First-principles data

When Sr3Pt7Cu2 [R-3m] is calculated with r2SCAN, the reflectance (450 nm) is 54 %, the reflectance (550 nm) is 61 %, the reflectance (633 nm) is 62 % and the reflectance (650 nm) is 63 %.
We ran r2SCAN on Ru2Rh [Cmcm] and found that its reflectance (450 nm) is 73 %, its reflectance (550 nm) is 73 %, its reflectance (633 nm) is 71 % and its reflectance (650 nm) is 71 %.
When Rh4Pd5Ge4 [I4/m] is calculated with r2SCAN, the reflectance (450 nm) is 50 %, the reflectance (550 nm) is 53 %, the reflectance (633 nm) is 54 % and the reflectance (650 nm) is 54 %.
We ran r2SCAN on La4NiAl12 [Im-3m] and found that its reflectance (450 nm) is 64 %, its reflectance (550 nm) is 60 %, its reflectance (633 nm) is 61 % and its reflectance (650 nm) is 61 %.
We ran r2SCAN on Ta2Nb [I4/mmm] and found that its reflectance (450 nm) is 46 %, its reflectance (550 nm) is 41 %, its reflectance (633 nm) is 50 % and its reflectance (650 nm) is 55 %.
We ran r2SCAN on Cu9S5 [R-3m] and found that its reflectance (450 nm) is 27 %, its reflectance (550 nm) is 32 %, its reflectance (633 nm) is 32 % and its reflectance (650 nm) is 31 %.
When LaZnSn [P63/mmc] is calculated with r2SCAN, the reflectance (450 nm) is 44 %, the reflectance (550 nm) is 40 %, the reflectance (633 nm) is 45 % and the reflectance (650 nm) is 48 %.
When Sc4CSeS2 [P2/m] is calculated with r2SCAN, the reflectance (450 nm) is 29 %, the reflectance (550 nm) is 27 %, the reflectance (633 nm) is 21 % and the reflectance (650 nm) is 21 %.